With r²SCAN+rVV10, we obtain for AgBi2SnSe5 (Cmc21) a principal component of the electric field gradient at the silver site of -8.86 ×10²¹ V/m², an asymmetry parameter of the electric field gradient at Ag of 0.29, a principal component of the electric field gradient at the tin site of -0.35 ×10²¹ V/m² and an asymmetry parameter of the electric field gradient at Sn of 0.37. Calculations on SrAgSn₄ (#11) with DFT-r2SCAN yield an unscreened Drude plasma energy of 4.72 eV, a smallest eigenvalue of the unscreened plasma frequency tensor of 4.59 eV, a lowest plasmon energy of 12.19 eV, a −ε′/ε″ (633 nm) of 0.90, an α_s (opaque sample) of 25 % and a visible light transmittance of a 10 nm film of 20 %. Calculations on K₂HgGeBr₆ (#146) with DFT-HSE06 yield a computed VBM–CBM gap of 1.31 eV. Calculations on ScTi₂Zn₆ (#191) with DFT-r2SCAN yield a rigidity modulus of 70.5 GPa, an E of 172 GPa, a transverse contraction ratio of 0.22, a density of 6.29 g/cm3, a bulk modulus B of 99.9 GPa and a universal anisotropy index A^U of 0.14. With DFT-r2SCAN, we obtain for Ti₂TaCo₃ (#74) an average QTAIM charge of Ti of 1.34 e, an average QTAIM charge of Ta of 0.76 e and an average QTAIM charge of Co of -1.15 e. Calculations on TiTa₂Cr (#123) with DFT-r2SCAN yield a ΔE_f of 0.10 eV/atom. With DFT-r2SCAN, we obtain for C14 ScFe₂ a first-neighbor distance r(Fe–Fe) of 2.49 Å and a shortest Sc–Fe distance of 2.92 Å. Calculations on K2Pd(SO4)2 (P-1) with DFT-HSE06 yield a computed VBM–CBM gap of 3.71 eV. With DFT-r2SCAN, we obtain for Ir₃Te₄Se₂ (#12) a 400–700 nm absorption cross section per volume of a sphere in water in the small-particle limit of 9.4 μm²/μm³ and a 700–1350 nm absorption cross section per volume of a sphere in water in the small-particle limit of 3.6 μm²/μm³. With DFT-r2SCAN, we obtain for Y₆As₂TeS₃ (#12) a shortest Y–S distance of 2.71 Å, a shortest Y–As distance of 2.86 Å and a shortest Y–Te distance of 3.04 Å. Calculations on Zr3IrPd (Cmcm) with DFT-r2SCAN yield an average Bader volume of Zr of 15.7 Å^3, an average Bader volume of Ir of 26.1 Å^3 and an average Bader volume of Pd of 21.1 Å^3. With DFT-r2SCAN, we obtain for Nb₃Co₂Si (#227) a magnetic moment of 0.40 μB per atom. Calculations on Cu2PtS4 (Imma) with DFT-r2SCAN yield a resistivity–mean free path product along the worst axis of 49.7 ×10⁻¹⁶ Ω m². Calculations on AuCrS₂ (#166) with DFT-r2SCAN yield a K/G of 2.70, a longitudinal acoustic velocity of 4.40 km s⁻¹, a shear wave velocity of 2.19 km s⁻¹, an average speed of sound of 2.46 km s⁻¹, a Debye temperature of 273 K and a minimum lattice thermal conductivity of 0.68 W/mK. Calculations on Ba3Au3Zn2 (Cmcm) with DFT-r2SCAN yield a spectral extent of optical hyperbolicity of 0.00 eV and a mean imaginary dielectric constant ε₂ due to interband transitions at wavelengths of 800 to 2500 nm of 36. Calculations on K₃Sn₅Cl₃F₁₀ (#63) with r²SCAN+rVV10 shifted to the HSE06 gap yield a photon energy at which the direct absorption coefficient reaches 1 μm⁻¹ of 4.28 eV, a computed absorption onset relative to the band gap of 0.30 eV, a photon energy at which the direct absorption coefficient reaches 10 μm⁻¹ of 4.36 eV, a direct absorption coefficient at 589 nm of 0.00 per μm and an ideal solar cell efficiency for a 0.5 μm thick absorber with direct absorption only of 0.0 %.